Task: estimate the r²SCAN+U shifted to the HSE06 gap result for K2CrH2F8 (P2_1/c).
Answer: onset of direct absorption at 1 per μm 3.55 eV, theoretical onset above band gap 0.07 eV, onset of direct absorption at 10 per μm 5.25 eV, direct absorption at 589 nm 0.00 per μm and efficiency of an ideal solar cell 0.5 μm thick by direct absorption 0.4 %

Task: estimate the r²SCAN result for EuPd2Al3 (P6/mmm).
Answer: absorption of a small sphere in water (400 to 700 nm) 27 μm²/μm³ and absorption of a small sphere in water (700 to 1350 nm) 4.5 μm²/μm³

Q: What does r²SCAN+U shifted to the HSE06 gap give for LiInCr4O8 (F-43m)?
A: The refractive index at long wavelengths is 2.04, the electronic permittivity is 4.18, the refractive index at 589 nm is 2.09, the Abbe number is 30, the onset of direct absorption at 1 per μm is 4.35 eV and the theoretical onset above band gap is 0.25 eV.

Task: estimate the r²SCAN result for Y4RuPt (C2/c).
Answer: absorption of a small sphere in water (400 to 700 nm) 17 μm²/μm³ and absorption of a small sphere in water (700 to 1350 nm) 6.6 μm²/μm³